We ran DFT (r2SCAN) on Pt4ZnGa3Ge4 (P-43m) and found that its atomic volume is 17.6 Å³ per atom.
We ran DFT (PBEsol) on trigonal BaCdBiH (P3m1, #156) and found that its atomic volume is 25.9 Å³ per atom.
We ran PET-OMAD-S (machine-learned potential) on monoclinic La4S2TeSeH4 (C2/m, #12) and found that its atomic volume is 19.0 Å³ per atom.
We ran hybrid DFT (HSE06) on tetragonal YTi2Ge2 (I4/mmm, #139) and found that its atomic volume is 19.1 Å³ per atom.
We ran PET-MAD-S 1.6 (machine-learned potential) on monoclinic InAlBP3 (Cm, #8) (ε_[010] = +1.2%, uniaxial) and found that its atomic volume is 18.8 Å³ per atom.
When Cr8AlIn (P-1) is calculated with DFT (PBEsol) (remark: not the ground state; doubtful: it relaxed to a cell whose proportions differ from the given one's by over 8%), the atomic volume is 12.2 Å³ per atom.
We ran hybrid DFT (HSE06) on Zr3AlC2 MAX phase (P63/mmc, #194) and found that its atomic volume is 15.8 Å³ per atom.
When tetragonal Hf2MoRu (P4/mmm, #123) is calculated with OFR2, the atomic volume is 17.2 Å³ per atom.
We ran DFT (r2SCAN) on tetragonal ordered YTiSi0.75Ge0.25 (I4mm, #107) and found that its atomic volume is 20.7 Å³ per atom.
When tetragonal ordered Mg0.8Zn0.2O (I4/m, #87) (+1.5% biaxial strain parallel to (100)) is calculated with DFT (LDA), the atomic volume is 9.4 Å³ per atom.
We ran PET-MAD-S 1.6 (machine-learned potential) on RaSrPd2O6 (P3m1) and found that its atomic volume is 14.6 Å³ per atom.
We ran r2SCAN0+SOC on tetragonal ordered Zn0.25Hg0.75S (I-42m, #121) and found that its atomic volume is 23.7 Å³ per atom.
We ran hybrid DFT (HSE06) on kesterite AZTS and found that its atomic volume is 23.3 Å³ per atom.
We ran BEEF-vdW on tetragonal ordered Sc0.5In0.25Ga0.25N (P4mm, #99) and found that its atomic volume is 11.6 Å³ per atom.
We ran WC on tetragonal Cs2ZnCl2Br2 (I4/mmm, #139) and found that its atomic volume is 32.5 Å³ per atom.
We ran DFT (PBEsol) on rhombohedral ordered Sc0.5Al0.5N (R3m, #160) and found that its atomic volume is 12.3 Å³ per atom.